Calculated properties

the aqueous cleavage of the B-O bond of B(OH)F-OSi(OH)3 (a cluster model of borosilicate glass) by HF with H3PO4, 3 further explicit waters, etchant at 1 mol/L, its parts already together, an alternative to the lowest path found, associative path; PBE0-D3(BJ)/SMD//B3LYP-D4 (remark: this method missed its lab check; rough, as a constrained structure stands in for a saddle); largest free energy barrier at 25 °C measured from the reactants or any preceding minimum 48.5 kJ mol⁻¹
aqueous cleavage of the Si-O bond of Si(CH3)2-O in the ring Si(CH3)2O(SiH2O) (a cluster model of a low-k organosilicate) by acid hydrolysis with H3O⁺, extra explicit waters: 3, etchant: 1 M, mechanism: direct (no adduct), path: alternative to the lowest found; LC-ωPBE-D3(BJ)/SMD//B3LYP-D4 (remark: this method missed its lab check; probably too high, as the hydronium must stay beside the bond); largest free energy barrier at 25 °C measured from the reactants or any preceding minimum 56.7 kJ mol⁻¹
aqueous HF attack on the Sn-O bond joining Sn(OH)3 and OZn(OH)(H2O)2 in a cluster model of an In/Ga/Zn/Sn oxide like IGZO or ITO, explicit solvation by 3 extra H2O, etchant conc. 1 M, alternate mechanism to the lowest found, via initial addition of the new ligand to the metal; LC-ωPBE-D3(BJ)/SMD//B3LYP-D4 (remark: this method missed its lab check; the metal has fewer neighbors than in many solids, so may react far more easily than its film; the metal may hold too few waters; ωB97M-V's barriers on metals are below measured ones; forms with a further bridge, which can be much lower, were left out); largest free energy barrier at 25 °C measured from the reactants or any preceding minimum 56.4 kJ mol⁻¹
aqueous reaction Si(NHSiH3)2(NH2)-NH2 + HF + H3O⁺ (Si–N cleavage, silicon nitride cluster model), 3 extra explicit water molecules, etchant 1 M with components pre-complexed, second non-lowest alternative, associative route; ωB97M-V/C-PCM//B3LYP-D4 (remark: this method missed its lab check; rough, as a constrained structure stands in for a saddle; ωB97M-V's Si-N barriers are far below those from measured etch rates); largest free energy barrier at 25 °C measured from the reactants or any preceding minimum 27.5 kJ mol⁻¹
aqueous cleavage of the Si-Si bond of SiH(OSiH3)2-SiH3 (a cluster model of silicon's native oxide) by water (helped by H3PO4), extra explicit waters: 3, etchant: 1 M, mechanism: associative; ωB97M-V/SMD//B3LYP-D4 (remark: this method missed its lab check); largest free energy barrier at 25 °C measured from the reactants or any preceding minimum 106.8 kJ mol⁻¹; log10 of the reaction rate per bond in 1/s from the Eyring equation at 25 °C with 1 M etchant -5.9; log k_2 (Eyring, per bond, k_2 in M⁻¹ s⁻¹, 25 °C, infinite dilution) -5.9
the aqueous cleavage of the Ti-O bond of Ti(OSiH3)2(OH)-OSiH3 (a cluster model of a silicate of Ti) by H2O2 (keeping its O-O bond), 3 further explicit waters, etchant at 1 mol/L, a path on which the metal first binds the new group; r2SCAN-D4/SMD//B3LYP-D4 (remark: this method missed its lab check; the metal has fewer neighbors than in many solids, so may react far more easily than its film; the metal may hold too few waters; ωB97M-V's barriers on metals are below measured ones; forms with a further bridge, which can be much lower, were left out); largest free energy barrier at 25 °C measured from the reactants or any preceding minimum 21.5 kJ mol⁻¹; log10 of the reaction rate per bond in 1/s from the Eyring equation at 25 °C with 1 M etchant 9.0
reaction SiH(SiH3)2-SiH3 + F⁻ (Si-Si cleavage, aqueous, Si cluster model), extra explicit waters: 2, etchant: 1 M, mechanism: direct (no adduct), path: alternative to the lowest found; ωB97M-V/SMD//B3LYP-D4 (remark: this method missed its lab check; rough, as a constrained structure stands in for a saddle); largest free energy barrier at 25 °C measured from the reactants or any preceding minimum 95.6 kJ mol⁻¹
Si–N bond cleavage in the silicon nitride cluster model Si(NHSiH3)(NH2)2-NHSiH3 by F⁻ with NH4⁺ in aqueous solution, microsolvated by 3 additional H2O, c(preassociated etchant) = 1 mol/L, associative path; LC-ωPBE-D3(BJ)/SMD//B3LYP-D4 (remark: this method missed its lab check; probably overstates the barrier, as another protonated group would leave first; ωB97M-V's Si-N barriers are far below those from measured etch rates); Gibbs free energy of activation ΔG‡ at 25 °C for the greatest climb from the reactants or any previously reached minimum (whether or not on the path) 50.6 kJ mol⁻¹; log₁₀(k_TST/s⁻¹) per bond (25 °C, [preassociated etchant] = 1 M) 3.9
reaction of H3PO4(aq) with the low-k SiOCH model cluster Si(CH3)(OH)2-OSiH3 that cleaves the Si–O bond, extra explicit waters: 2, etchant: 1 M, mechanism: associative; LC-ωPBE-D3(BJ)/SMD//B3LYP-D4 (remark: this method missed its lab check); largest free energy barrier at 25 °C measured from the reactants or any preceding minimum 74.2 kJ mol⁻¹; log10 of the reaction rate per bond in 1/s from the Eyring equation at 25 °C with 1 M etchant -0.2
aqueous acid attack by H3O⁺ on cluster-modeled ScN (ScCl2(H2O)-NHSc(OH)2(H2O)) with hydrolytic Sc-N bond rupture, 3 additional explicit water molecules, 1 M etchant, hydrolysis; ωB97M-V/SMD//B3LYP-D4 (remark: this method missed its lab check; the metal has fewer neighbors than in many solids, so may react far more easily than its film; the metal may hold too few waters; ωB97M-V's barriers on metals are below measured ones; forms with a further bridge, which can be much lower, were left out); largest free energy barrier at 25 °C measured from the reactants or any preceding minimum 67.3 kJ mol⁻¹; log10 of the reaction rate per bond in 1/s from the Eyring equation at 25 °C with 1 M etchant 1.0
aqueous cleavage of the Si-B bond of SiF3-BH3⁻ (a cluster model of boron-doped silicon) by HF, extra explicit waters: 3, etchant: 1 M, mechanism: associative; ωB97M-V/C-PCM//B3LYP-D4 (remark: this method missed its lab check); largest free energy barrier at 25 °C measured from the reactants or any preceding minimum 124.9 kJ mol⁻¹; log10 of the reaction rate per bond in 1/s from the Eyring equation at 25 °C with 1 M etchant -9.1
aqueous-phase scission of the germanium–silicon bond in GeH2(SiH3)-SiH3 (a molecular model for SiGe) by the F⁻ ion, no extra explicit H2O, [etchant] = 1 M, direct route, no adduct; DLPNO-CCSD(T)/CBS//B3LYP-D4 plus ωB97M-V/SMD solvation (remark: this method missed its lab check; rough, as its top isn't a saddle; with so few waters the barrier may be far off; ωB97M-V's barriers for Ge and SiGe are far above those from measured etch rates); largest free energy barrier at 25 °C measured from the reactants or any preceding minimum 102.6 kJ mol⁻¹; log10 of the reaction rate per bond in 1/s from the Eyring equation at 25 °C with 1 M etchant -5.2